| crystal | symmetry | functional | result | observed |
|---|---|---|---|---|
| YAu8Sc7S16 | #166 | r²SCANh | electronic permittivity 6.40; lowest optical vibration at Γ 18 cm⁻¹; highest vibration at Γ, with the longitudinal shift 431 cm⁻¹ | - |
| LaAlN2 | #122 | DFT-HSE06 | electronic permittivity 6.34; lowest optical vibration at Γ 141 cm⁻¹; highest vibration at Γ, with the longitudinal shift 775 cm⁻¹ | - |
| Sr4CrV3O12 | #65 | PBEsol+U, on the structure from r²SCAN+U | electronic permittivity 10.03 | - |
| BaTiO3 | Cmc21 | DFT-r2SCAN | electronic permittivity 5.16; lowest optical vibration at Γ 37 cm⁻¹; highest vibration at Γ, with the longitudinal shift 790 cm⁻¹; mean frequency of the polar vibrations 72 cm⁻¹ | BaTiO3 (P4mm): electronic permittivity = 5.76 (approximate, square of visible refractive index 2.4) |